Relaxed structures from a DFT study of SiH3SiH2SiH2 adsorbed on Si-terminated C54-TiSi2(111) precovered with 4.4 CH3CH(CH3)O per nm²

They can include metastable forms and reference structures, such as a clean host or a free molecule. Learned potentials proposed many of the starting structures, and made any amorphous part.

A slab (C18H49O6Si51Ti24), relaxed in rev-vdW-DF2 with the first 30 atoms held:
148
Lattice="11.8869 0 0 -3.2621 11.4608 0 0 0 27.5" pbc="T T F"
Si 0.07 2.651 6
Si 6.014 2.651 6
Si 2.945 6.471 6
Si 8.889 6.471 6
Si -0.123 10.292 6
Si 5.82 10.292 6
Si 3.042 1.896 6.934
Si 8.986 1.896 6.934
Si -0.026 5.716 6.934
Si 5.917 5.716 6.934
Si 2.849 9.536 6.934
Si 8.792 9.536 6.934
Ti 5.072 0.384 7.256
Ti 11.016 0.384 7.256
Ti 2.004 4.204 7.256
Ti 7.947 4.204 7.256
Ti -1.065 8.024 7.256
Ti 4.879 8.024 7.256
Ti -0.968 3.448 8.19
Ti 4.975 3.448 8.19
Ti 1.907 7.269 8.19
Ti 7.85 7.269 8.19
Ti -1.162 11.089 8.19
Ti 4.782 11.089 8.19
Si 1.062 1.936 8.512
Si 7.005 1.936 8.512
Si 3.937 5.757 8.512
Si 9.88 5.757 8.512
Si 0.868 9.577 8.512
Si 6.812 9.577 8.512
Si 0.909 5.004 9.446
Si 6.866 5.023 9.44
Si 3.801 8.85 9.447
Si 4.032 1.209 9.456
Si 9.949 1.206 9.451
Si -2.16 8.836 9.453
Si 2.916 3.44 9.733
Si -0.14 7.259 9.701
Si 5.799 7.277 9.72
Si 2.746 11.095 9.708
Si 8.679 11.092 9.745
Si 8.866 3.447 9.75
Si 8.749 6.522 10.544
Si -0.277 10.301 10.483
Si 2.831 6.567 10.556
Si 5.697 10.312 10.578
Si -0.035 2.704 10.671
Si 5.964 2.718 10.685
Ti 4.835 5.012 11.046
Ti 7.959 1.144 11.085
Ti 2.026 1.158 11.106
Ti -1.109 5.036 11.1
Ti 1.781 8.843 11.075
Ti 7.736 8.804 11.156
Ti 5.049 0.428 11.892
Ti 10.867 0.4 11.919
Ti -1.168 8.056 11.86
Ti 1.858 4.125 12.011
Ti 7.816 4.182 12.001
Ti 4.777 8.028 11.958
Si 3.973 2.681 12.141
Si 9.894 2.712 12.165
Si 6.828 6.514 12.173
Si 0.872 6.573 12.159
Si 3.786 10.337 12.232
Si -2.336 10.339 12.281
Si 0.016 10.301 12.8
Si 3.234 6.085 12.876
Si 9.13 6.32 13.036
Si 6.12 10.055 13.121
Si 0.658 1.8 13.346
Si 6.433 1.753 13.55
O 0.855 3.543 13.721
O 6.868 3.426 13.77
O 4.043 7.25 13.86
H 0.142 5.321 14.429
H 1.746 8.652 14.523
H 6.451 5.245 14.612
H 4.354 3.933 14.717
O 9.305 6.364 14.714
H -0.563 8.115 14.718
H 10.241 3.623 14.76
O 6.244 9.715 14.772
H 10.607 0.851 14.853
C 0.395 4.338 14.869
C 6.493 4.205 14.986
H 4.143 8.917 15.022
O 6.849 1.284 15.09
C 3.696 7.92 15.125
H 8.84 8.352 15.074
H 1.527 10.938 15.056
H -1.034 11.036 15.128
H 1.735 7.02 15.233
Si 1.855 1.024 15.267
H 3.129 1.808 15.255
C 2.199 8.013 15.293
H 2.435 4.867 15.362
H 8.989 0.711 15.533
C -0.84 3.74 15.497
C 5.124 3.8 15.491
C 9.408 7.531 15.554
C 10.038 0.448 15.704
H 8.501 4.536 15.693
C -1.024 7.936 15.703
H 8.043 10.173 15.686
H 3.947 10.828 15.742
H 5.107 2.759 15.831
C 6.966 10.408 15.81
H -0.62 2.767 15.95
C 1.531 4.496 15.863
C 6.582 0.23 16.032
C 7.572 4.079 16.041
H 5.437 7.024 16.038
C 1.859 11.29 16.042
H -0.46 7.136 16.208
H 4.503 0.69 16.325
H 7.74 3.029 16.298
H 1.781 3.542 16.349
H -1.198 4.414 16.288
C 4.373 7.184 16.263
H 1.965 8.432 16.283
H -0.932 8.861 16.295
H 4.867 4.43 16.353
H 3.888 6.216 16.45
H 10.379 0.944 16.625
H 1.242 5.21 16.65
H 7.741 6.917 16.807
H 1.688 10.496 16.784
H 7.249 4.615 16.948
C 8.797 7.202 16.907
H 4.299 7.784 17.182
H 6.612 8.775 17.197
C 6.491 9.862 17.15
H 5.43 10.099 17.308
C 6.984 0.725 17.421
H 9.338 6.363 17.373
H 8.032 1.047 17.464
Si 1.225 1.039 17.559
H 8.867 8.072 17.576
H 6.346 1.57 17.718
H 0.151 2.012 17.945
H -2.545 11.141 17.947
H 7.07 10.314 17.969
H 3.578 11.38 18.158
H 3.814 2.697 18.451
Si 3.045 1.521 18.967
H 3.987 0.364 19.058
H 2.584 1.848 20.352

A slab (C18H49O6Si51Ti24), relaxed in rev-vdW-DF2 with the first 30 atoms held:
148
Lattice="11.8869 0 0 -3.2621 11.4608 0 0 0 27.5" pbc="T T F"
Si 0.07 2.651 6
Si 6.014 2.651 6
Si 2.945 6.471 6
Si 8.889 6.471 6
Si -0.123 10.292 6
Si 5.82 10.292 6
Si 3.042 1.896 6.934
Si 8.986 1.896 6.934
Si -0.026 5.716 6.934
Si 5.917 5.716 6.934
Si 2.849 9.536 6.934
Si 8.792 9.536 6.934
Ti 5.072 0.384 7.256
Ti 11.016 0.384 7.256
Ti 2.004 4.204 7.256
Ti 7.947 4.204 7.256
Ti -1.065 8.024 7.256
Ti 4.879 8.024 7.256
Ti -0.968 3.448 8.19
Ti 4.975 3.448 8.19
Ti 1.907 7.269 8.19
Ti 7.85 7.269 8.19
Ti -1.162 11.089 8.19
Ti 4.782 11.089 8.19
Si 1.062 1.936 8.512
Si 7.005 1.936 8.512
Si 3.937 5.757 8.512
Si 9.88 5.757 8.512
Si 0.868 9.577 8.512
Si 6.812 9.577 8.512
Si 9.944 1.218 9.445
Si 0.911 5.009 9.433
Si 6.853 5.005 9.436
Si -2.148 8.848 9.438
Si 3.786 8.837 9.437
Si 4.015 1.206 9.454
Si 2.922 3.439 9.725
Si 8.852 3.454 9.741
Si -0.148 7.27 9.713
Si 5.786 7.264 9.712
Si 2.734 11.094 9.695
Si 8.67 11.104 9.735
Si 2.822 6.547 10.544
Si -0.264 10.305 10.513
Si 5.707 10.365 10.536
Si 8.782 6.533 10.556
Si -0.03 2.692 10.663
Si 5.94 2.697 10.707
Ti 1.994 1.158 11.124
Ti 7.936 1.155 11.062
Ti -1.1 5.013 11.052
Ti 4.836 4.998 11.054
Ti 1.779 8.829 11.075
Ti 7.716 8.803 11.052
Ti 5.03 0.409 11.888
Ti -1.151 8.035 11.937
Ti 10.902 0.417 11.976
Ti 7.803 4.119 12.011
Ti 1.883 4.156 11.976
Ti 4.801 7.99 11.976
Si 3.948 2.672 12.146
Si 9.895 2.692 12.142
Si 6.843 6.487 12.125
Si 0.902 6.572 12.129
Si -2.279 10.311 12.152
Si 3.762 10.326 12.177
Si 6.154 9.906 12.832
Si 0.066 10.28 12.844
Si 3.236 6.111 12.872
Si 9.198 6.087 12.887
Si 0.615 1.976 13.328
Si 6.269 1.675 13.648
O 0.835 3.701 13.715
O 6.853 3.296 13.84
O 4.099 7.195 13.921
O -1.904 7.254 13.904
O 6.917 10.918 13.974
H 0.388 5.571 14.367
H 1.869 8.772 14.488
H 6.566 5.164 14.598
H 9.051 8.949 14.638
H 4.369 4.028 14.657
H 10.296 4.085 14.727
C 0.502 4.576 14.84
H 9.343 1.884 14.854
H 4.261 8.937 14.946
C 6.502 4.142 15.009
C 3.779 7.961 15.126
C 9.514 8.033 15.052
H -1.365 11.135 15.143
H 5.189 11.093 15.094
O 6.548 1.218 15.239
H 3.03 1.819 15.24
H 7.601 7.03 15.25
C 6.27 11.235 15.246
Si 1.693 1.152 15.287
H 2.576 4.93 15.345
H 1.765 7.187 15.294
C 2.288 8.153 15.294
H -0.405 8.903 15.264
H 0.969 11.208 15.26
C 5.086 3.89 15.479
C -0.809 4.211 15.49
C 9.81 1.212 15.586
H 10.895 1.374 15.566
H 3.354 10.638 15.555
H 8.533 4.105 15.761
C 1.644 4.622 15.835
C 8.501 7.237 15.849
H 4.967 2.881 15.89
C -1.154 8.389 15.882
H 6.565 9.219 15.963
C 6.217 0.079 16.053
H -0.731 3.3 16.093
C 7.511 3.964 16.127
H 5.467 7.036 16.133
H -1.103 5.032 16.162
H 8.938 6.284 16.173
C 1.46 11.38 16.226
H 1.816 3.643 16.304
H 4.849 4.604 16.278
C 4.422 7.306 16.337
H -0.699 7.479 16.306
H 2.087 8.642 16.259
C 6.797 10.247 16.271
H 7.889 10.347 16.364
H 9.44 1.47 16.587
H 7.426 2.964 16.566
H 1.409 5.341 16.636
H 3.872 6.405 16.642
H 4.304 0.826 16.682
H 8.204 7.798 16.747
H -1.44 9.058 16.709
H 7.315 4.713 16.911
H 1.236 10.534 16.895
H 4.407 8.013 17.182
H 6.349 10.424 17.261
C 6.866 0.257 17.422
H 7.946 0.42 17.359
Si 1.086 1.303 17.591
H 6.415 1.117 17.941
H -0.075 2.207 17.886
H 3.424 10.822 18.037
H -2.588 11.409 18.094
H 3.564 3.188 18.387
Si 2.823 2.039 18.998
H 3.816 0.951 19.258
H 2.291 2.495 20.32

A slab (C18H49O6Si51Ti24), relaxed in rev-vdW-DF2 with the first 30 atoms held:
148
Lattice="11.8869 0 0 -3.2621 11.4608 0 0 0 27.5" pbc="T T F"
Si 0.07 2.651 6
Si 6.014 2.651 6
Si 2.945 6.471 6
Si 8.889 6.471 6
Si -0.123 10.292 6
Si 5.82 10.292 6
Si 3.042 1.896 6.934
Si 8.986 1.896 6.934
Si -0.026 5.716 6.934
Si 5.917 5.716 6.934
Si 2.849 9.536 6.934
Si 8.792 9.536 6.934
Ti 5.072 0.384 7.256
Ti 11.016 0.384 7.256
Ti 2.004 4.204 7.256
Ti 7.947 4.204 7.256
Ti -1.065 8.024 7.256
Ti 4.879 8.024 7.256
Ti -0.968 3.448 8.19
Ti 4.975 3.448 8.19
Ti 1.907 7.269 8.19
Ti 7.85 7.269 8.19
Ti -1.162 11.089 8.19
Ti 4.782 11.089 8.19
Si 1.062 1.936 8.512
Si 7.005 1.936 8.512
Si 3.937 5.757 8.512
Si 9.88 5.757 8.512
Si 0.868 9.577 8.512
Si 6.812 9.577 8.512
Si 3.993 1.209 9.44
Si 9.918 1.18 9.447
Si 0.906 5.028 9.447
Si 6.862 5.017 9.452
Si -2.13 8.851 9.451
Si 3.833 8.853 9.45
Si 8.879 3.446 9.711
Si 2.914 3.454 9.708
Si -0.139 7.281 9.735
Si 5.811 7.272 9.698
Si 2.742 11.087 9.749
Si 8.651 11.09 9.741
Si 5.893 2.711 10.547
Si 2.807 6.462 10.495
Si -0.069 2.727 10.557
Si 8.758 6.507 10.563
Si 5.743 10.349 10.708
Si -0.185 10.359 10.671
Ti 1.952 1.2 11.041
Ti 7.91 1.213 11.118
Ti -1.106 5.014 11.121
Ti 4.87 4.995 11.128
Ti 1.841 8.787 11.112
Ti 7.763 8.787 11.071
Ti 1.9 4.227 11.939
Ti 7.851 4.22 11.867
Ti -1.185 8.057 11.919
Ti 4.825 8.065 11.864
Ti 10.851 0.304 12.028
Ti 4.956 0.362 12
Si 3.953 2.716 12.129
Si -2.177 10.345 12.11
Si 9.863 2.727 12.216
Si 0.748 6.517 12.229
Si 6.832 6.516 12.226
Si 3.778 10.346 12.178
Si 3.091 6.495 12.817
Si 0.317 2.313 12.877
Si 6.22 2.573 13.075
Si 9.13 6.317 13.114
Si 0.503 9.472 13.386
Si 6.156 9.249 13.608
O 0.759 11.212 13.741
O 1.226 3.426 13.841
O 6.687 10.891 13.816
H 1.496 0.41 14.508
H 3.675 1.609 14.502
H 9.599 1.267 14.628
H 7.446 0.085 14.713
H -2.021 8.831 14.71
O 6.213 2.588 14.761
H 0.669 5.137 14.849
O 9.228 6.169 14.8
H 5.037 6.356 14.764
C 3.62 0.579 14.893
H 8.774 3.404 14.905
C 9.586 0.236 15.015
C 1.038 4.128 15.111
H 3.144 4.626 15.053
H 6.589 4.597 15.119
H 1.813 7.084 15.092
O 6.492 8.737 15.147
H 3.085 9.113 15.218
C 2.213 0.262 15.327
H -0.755 6.791 15.338
Si 1.69 8.569 15.293
H -0.97 3.405 15.501
C 4.928 11.364 15.502
C 6.741 3.621 15.62
H 11.641 0.226 15.676
H 5.628 0.521 15.716
C -1.8 6.908 15.694
C -2.157 8.382 15.705
H -1.129 10.688 15.683
C 2.406 4.215 15.758
C 5.064 6.811 15.764
H 7.21 6.916 15.768
H 4.854 10.323 15.842
C 8.225 3.421 15.859
H 4.199 7.481 15.865
C 4.591 0.421 16.041
C 0.024 3.403 15.969
C 6.352 7.574 15.994
H 8.688 8.538 16.001
C 10.64 0.074 16.092
H 0.339 2.365 16.14
H 2.743 3.215 16.07
H 1.944 0.923 16.165
H 7.94 0.548 16.355
H 8.406 2.485 16.404
H -1.51 8.906 16.423
H 8.616 4.254 16.451
H 4.97 6.015 16.515
H 7.33 10.536 16.538
H 1.18 10.915 16.538
H 2.37 4.864 16.645
H 4.391 1.204 16.788
H 4.898 3.706 16.78
H 10.47 0.824 16.881
C 5.978 3.589 16.937
H -0.047 3.898 16.948
H 10.272 5.28 17.142
C 9.96 6.329 17.098
H 8.919 6.402 17.448
C 6.427 8.051 17.443
H 6.156 2.635 17.455
H 6.327 4.401 17.595
H 7.354 8.601 17.652
Si 1.359 8.719 17.654
H 5.572 8.706 17.674
H -1.297 6.903 17.793
H 6.384 7.185 18.121
H -0.003 9.17 18.096
H 2.319 9.735 18.205
H 0.966 5.619 18.499
H 3.27 6.329 18.586
Si 1.863 6.762 18.853
H 1.727 7.003 20.323

A slab (C18H49O6Si51Ti24), relaxed in rev-vdW-DF2 with the first 30 atoms held:
148
Lattice="11.8869 0 0 -3.2621 11.4608 0 0 0 27.5" pbc="T T F"
Si 0.07 2.651 6
Si 6.014 2.651 6
Si 2.945 6.471 6
Si 8.889 6.471 6
Si -0.123 10.292 6
Si 5.82 10.292 6
Si 3.042 1.896 6.934
Si 8.986 1.896 6.934
Si -0.026 5.716 6.934
Si 5.917 5.716 6.934
Si 2.849 9.536 6.934
Si 8.792 9.536 6.934
Ti 5.072 0.384 7.256
Ti 11.016 0.384 7.256
Ti 2.004 4.204 7.256
Ti 7.947 4.204 7.256
Ti -1.065 8.024 7.256
Ti 4.879 8.024 7.256
Ti -0.968 3.448 8.19
Ti 4.975 3.448 8.19
Ti 1.907 7.269 8.19
Ti 7.85 7.269 8.19
Ti -1.162 11.089 8.19
Ti 4.782 11.089 8.19
Si 1.062 1.936 8.512
Si 7.005 1.936 8.512
Si 3.937 5.757 8.512
Si 9.88 5.757 8.512
Si 0.868 9.577 8.512
Si 6.812 9.577 8.512
Si 3.984 1.226 9.438
Si 9.924 1.216 9.441
Si 6.863 5.034 9.444
Si -2.137 8.839 9.438
Si 0.909 5.032 9.461
Si 3.816 8.85 9.455
Si 2.907 3.479 9.734
Si 8.874 3.476 9.707
Si -0.133 7.272 9.716
Si 5.807 7.281 9.694
Si 2.727 11.093 9.724
Si 8.641 11.094 9.72
Si 5.942 2.738 10.546
Si -0.236 10.38 10.49
Si -0.054 2.716 10.554
Si 2.838 6.496 10.621
Si 8.778 6.479 10.582
Si 5.768 10.349 10.694
Ti 7.911 1.2 11.079
Ti 4.91 5.016 11.142
Ti 1.795 8.807 11.085
Ti 7.778 8.762 11.061
Ti 1.957 1.19 11.158
Ti -1.047 5.012 11.218
Ti 7.82 4.226 11.882
Ti -1.193 8.009 11.864
Ti 4.823 8.049 11.871
Ti 5.046 0.372 12.004
Ti 10.848 0.368 11.965
Ti 1.899 4.234 11.991
Si 3.943 2.681 12.118
Si -2.26 10.339 12.131
Si 3.768 10.318 12.138
Si 9.813 2.71 12.167
Si 6.835 6.53 12.251
Si 0.888 6.574 12.277
Si 0.052 10.113 12.797
Si 0.148 2.572 13.071
Si 6.222 2.614 13.114
Si 9.105 6.383 13.155
Si 3.125 6.682 13.227
Si 6.023 9.287 13.666
O 6.799 10.85 13.721
H 2.537 11.336 13.665
H 1.884 4.15 13.966
Si 3.208 3.349 14.234
H 10.203 1.249 14.525
H 7.883 0.938 14.565
H -2.48 9.076 14.583
H 1.753 0.542 14.833
O 5.929 2.443 14.794
O 0.082 2.567 14.765
O 9.185 6.447 14.848
C 9.902 0.271 14.913
H 9.458 3.443 14.935
H 7.188 4.863 14.859
O 3.258 6.637 14.906
Si 1.458 11.392 14.879
H 4.016 4.308 15.016
H -0.776 7.187 15.008
H 0.908 10 15.053
H -0.191 4.582 15.18
C 8.441 0.334 15.292
O 6.277 8.928 15.252
H 4.717 10.804 15.325
Si 2.912 1.315 15.359
H 1.044 8.069 15.382
H 1.551 5.672 15.57
C -1.738 7.271 15.551
C -2.169 8.729 15.579
H 8.628 11.309 15.628
C -0.386 3.597 15.654
C 6.681 4.568 15.789
H 5.692 5.046 15.809
C 6.591 3.065 15.924
C 10.005 3.456 15.89
C 2.292 6.404 15.946
H 5.048 7.385 15.873
H -1.331 9.362 15.914
H 2.538 11.425 15.92
H 7.612 2.663 15.959
C 7.609 11.38 16.025
H 8.318 0.772 16.293
C 1.591 7.71 16.262
C 5.674 8.17 16.321
H 8.876 8.873 16.264
H 9.795 2.532 16.445
H 9.62 4.301 16.471
H 7.486 7.025 16.497
H 2.325 8.474 16.54
H 7.35 10.449 16.532
H 7.279 4.955 16.624
H 3.978 9.522 16.651
H 10.865 0.738 16.76
H 2.763 1.464 16.849
H 1.469 3.603 16.796
C 0.393 3.467 16.956
H 3.495 4.887 16.964
H -0.922 5.877 17.035
C -1.581 6.749 16.978
H 0.887 7.59 17.095
C 6.786 7.554 17.149
C 5.869 2.661 17.203
H 4.83 3.025 17.198
C 2.988 5.837 17.179
C 4.824 9.086 17.196
H 5.854 1.571 17.337
H 0.24 2.464 17.382
H 9.325 6.475 17.389
H 3.734 6.545 17.561
H -1.163 7.535 17.623
H 5.434 9.907 17.602
H 0.056 4.207 17.698
H 7.332 8.329 17.712
H 6.364 6.843 17.876
H 2.249 5.661 17.975
H 4.423 8.516 18.047
H 6.382 3.111 18.067

A slab (C18H42O6Si48Ti24), relaxed in rev-vdW-DF2 with the first 30 atoms held:
138
Lattice="11.8869 0 0 -3.2621 11.4608 0 0 0 27.5" pbc="T T F"
Si 0.07 2.651 6
Si 6.014 2.651 6
Si 2.945 6.471 6
Si 8.889 6.471 6
Si -0.123 10.292 6
Si 5.82 10.292 6
Si 3.042 1.896 6.934
Si 8.986 1.896 6.934
Si -0.026 5.716 6.934
Si 5.917 5.716 6.934
Si 2.849 9.536 6.934
Si 8.792 9.536 6.934
Ti 5.072 0.384 7.256
Ti 11.016 0.384 7.256
Ti 2.004 4.204 7.256
Ti 7.947 4.204 7.256
Ti -1.065 8.024 7.256
Ti 4.879 8.024 7.256
Ti -0.968 3.448 8.19
Ti 4.975 3.448 8.19
Ti 1.907 7.269 8.19
Ti 7.85 7.269 8.19
Ti -1.162 11.089 8.19
Ti 4.782 11.089 8.19
Si 1.062 1.936 8.512
Si 7.005 1.936 8.512
Si 3.937 5.757 8.512
Si 9.88 5.757 8.512
Si 0.868 9.577 8.512
Si 6.812 9.577 8.512
Si 4.02 1.22 9.444
Si 9.943 1.202 9.43
Si 0.919 5.022 9.447
Si 3.803 8.847 9.449
Si 6.857 5.021 9.454
Si -2.165 8.833 9.457
Si 2.919 3.45 9.74
Si 8.854 3.455 9.738
Si -0.142 7.267 9.708
Si 5.805 7.282 9.738
Si 2.74 11.093 9.689
Si 8.668 11.094 9.704
Si -0.266 10.312 10.514
Si -0.04 2.748 10.596
Si 8.737 6.515 10.557
Si 2.829 6.561 10.552
Si 5.707 10.311 10.577
Si 5.951 2.7 10.711
Ti 7.98 1.138 11.063
Ti 1.995 1.17 11.078
Ti -1.103 5.041 11.133
Ti 4.831 5.014 11.092
Ti 1.786 8.841 11.08
Ti 7.732 8.806 11.171
Ti 5.007 0.399 11.849
Ti 10.873 0.365 11.872
Ti -1.181 8.04 11.865
Ti 1.924 4.201 12.003
Ti 7.821 4.161 11.99
Ti 4.81 8.068 11.973
Si 3.957 2.681 12.173
Si 9.914 2.722 12.187
Si 6.842 6.496 12.23
Si 0.86 6.58 12.194
Si -2.285 10.334 12.211
Si 3.779 10.37 12.209
Si 0.388 2.204 12.93
Si 3.215 6.215 12.89
Si 0.046 10.259 12.853
Si 9.17 6.27 13.054
Si 6.113 10.152 13.15
Si 6.009 1.733 13.659
O 6.958 3.148 13.834
O 1.13 3.418 13.908
O 4.013 7.36 13.909
H 0.354 5.182 14.649
H 1.543 8.395 14.557
O 9.373 6.21 14.738
H 7.688 4.79 14.789
H 5.256 5.051 14.782
H 3.866 9.187 14.831
O 6.27 10.064 14.837
H 10.14 0.588 14.965
H 3.16 1.366 14.975
H 10.498 3.493 15.005
H -0.717 8.174 14.992
C 7.08 3.93 15.098
C 0.653 4.199 15.059
C 3.627 8.145 15.098
H 8.679 8.139 15.086
H -2.989 10.577 15.125
H 1.582 10.954 15.058
O 5.822 1.315 15.263
C 2.149 8.013 15.391
H 2.717 4.715 15.48
C 5.722 4.421 15.554
H 1.87 6.966 15.574
C 9.262 7.357 15.608
C 6.853 11.141 15.604
H 8.66 2.583 15.702
C -0.545 3.54 15.705
C 4.899 0.331 15.78
H 5.054 3.584 15.798
C 3.514 0.944 15.928
C -1.233 7.884 15.92
C 1.827 4.341 16.008
H 5.565 7.758 15.964
C 8.278 10.792 16.009
H -0.296 2.523 16.05
H 2.792 0.177 16.249
C 7.853 3.168 16.163
C 4.506 7.707 16.252
H 1.904 8.591 16.294
H -0.636 7.104 16.42
H 8.218 0.22 16.485
H 2.074 3.367 16.454
H 5.852 5.029 16.462
H 0.112 0.174 16.552
H -0.866 4.137 16.572
H 7.51 6.569 16.619
H 4.252 6.686 16.574
H -1.28 8.766 16.578
H 3.536 1.742 16.688
H 7.211 2.489 16.732
H 8.28 9.914 16.672
H 1.576 5.041 16.82
C 5.965 11.397 16.809
H 8.312 3.894 16.85
C 8.516 6.933 16.865
H 3.13 10.767 16.987
H 4.352 8.388 17.105
C 2.173 11.288 17.11
H 9.633 0.752 17.428
H 9.067 6.13 17.381
H 5.899 10.489 17.43
H 8.413 7.78 17.56
H 1.452 10.59 17.564
H 5.582 0.668 17.808
